Simulation summary

Zn₃Hf₃N (space group Fd3̄m), Al_{Zn} defect (12-fold site), substituted fraction x = 1/12 by OFR2 → density of states within about 0.4 eV of the Fermi level 0.567 states/eV per atom